{"formula": "Ag3W", "sg": "Fm-3m", "xc": "vdW-DF-cx", "remark": "doubtful: the cell and its end members may not have kept one structure", "ΔE_mix vs. Im-3m W and Im-3m Ag [meV atom⁻¹]": 820.3}
{"formula": "AgW", "sg": "Pm-3m", "xc": "DFT (r2SCAN)", "remark": "doubtful: it includes the strain energy of another functional's geometry", "ΔE_mix vs. Im-3m W and Im-3m Ag [meV atom⁻¹]": 1264}